DFT results

| formula | space group | system | functional | remark | defect formation energy [eV] |
|---|---|---|---|---|---|
| In₃Ga₄Sb₇ | #1 | neutral native Sb interstitial, pure-element reservoirs, 28-atom supercell | rev-vdW-DF2 | doubtful: it includes the strain energy of another functional's geometry | 2.72 |
| MgMnPd₁₄ | #123 | neutral Pd vacancy (site 2 of 5), pure-element reservoirs, 32-atom supercell | r2SCAN meta-GGA | - | 1.22 |
| Na₂MnSiSe₄ | #81 | neutral Mn vacancy (site 2 of 2), pure-element reservoirs, 32-atom supercell | DFT-LDA | doubtful: it includes the strain energy of another functional's geometry | 1.47 |
| La₂ZrO₅ | #63 | neutral O vacancy (next to 3 La and 1 Zr), pure-element reservoirs, 32-atom supercell | HSE06 hybrid DFT | doubtful: it includes the strain energy of another functional's geometry | 6.57 |
| Hf₂Pd₃Ag | #99 | neutral C at an interstitial site, pure-element reservoirs, 24-atom supercell | r2SCAN+SOC | doubtful: it includes the strain energy of another functional's geometry | 1.26 |
| ordered In₀.₂₅Ga₀.₁₂₅Al₀.₆₂₅N | #8 | neutral N vacancy (site 8 of 8), pure-element reservoirs, 32-atom supercell | DFT-LDA | doubtful: it includes the strain energy of another functional's geometry | 4.99 |
| Ti₂MnRh₂CuGa₂ | #115 | neutral Ga vacancy, pure-element reservoirs, 32-atom supercell | PET-OMat-S (machine-learned potential) | - | 2.96 |
| Ta₂Fe₃Co | #166 | neutral O at an interstitial site, pure-element reservoirs, 24-atom supercell | BEEF-vdW | doubtful: it includes the strain energy of another functional's geometry | -1.07 |
| Fr₂NbF₆ | #164 | neutral native Fr interstitial, pure-element reservoirs, 27-atom supercell | r2SCAN meta-GGA | doubtful: it includes the strain energy of another functional's geometry | 2.65 |
| KNa₂Au₃P₂ | #166 | neutral K on the Au site, pure-element reservoirs, 32-atom supercell | optB88-vdW | doubtful: it includes the strain energy of another functional's geometry | 1.25 |
| Sc₃O | #182 | neutral C at an interstitial site, in the oxygen-rich limit, using a cell of 24 atoms | DFT-LDA | doubtful: it includes the strain energy of another functional's geometry | -1.28 |
| Pd₂GeO₆ | - | neutral O vacancy (next to 3 Pd) in a sheet, pure-element reservoirs, 27-atom supercell | DFT-LDA | doubtful: it includes the strain energy of another functional's geometry | 2.12 |
| ordered Sc₀.₃₇₅Ga₀.₃₇₅Al₀.₂₅N | #81 | neutral Ga on the Sc site (site 2 of 2), pure-element reservoirs, 32-atom supercell | PET-MAD-S 1.6 (machine-learned potential) | - | 2.36 |
| Mo₅Cr₃N₈ | #25 | neutral Cr vacancy (site 2 of 2), pure-element reservoirs, 32-atom supercell | DFT (PBEsol) | doubtful: the cells may be in different spin or electronic states, so their differences needn't come from the stated change | 1.56 |
| Ta2Pt9Al | P4/mmm | neutral Ta vacancy, 24-atom cell, from the pure elements | PET-OMAD-S (machine-learned potential) | - | 2.18 |
| Pt3Pd3Zn | P63/m | neutral O interstitial, 28-atom cell, from the pure elements | r2SCAN meta-GGA | - | 0.83 |